We ran DFT-r2SCAN on a (110) slab of intermetallic CoCuZnGa (space group F-43m) (slab: large) and found that its adsorption energy of H by r2SCAN is -0.35 eV, its adsorption energy of CH3 by r2SCAN is 0.98 eV and its adsorption energy of H less that of CH3 by r2SCAN is -1.33 eV.
We ran r2SCAN+rVV10 on Sm3Hf(HO2)(SeO4)4(OH)4·3H2O (space group P1) and found that its density is 4.61 g/cm³ and its energy above competing phases is 44 meV/atom.
We ran DFT-PBEsol on a (100) slab of niobium nitride (Nb4N5) (space group I4/m) and found that its surface energy is 1.9 J/m2.
When a (110) slab of Nowotny–Juza MgLiAs is calculated with r2SCAN+rVV10, the surface energy is 0.9 J/m2.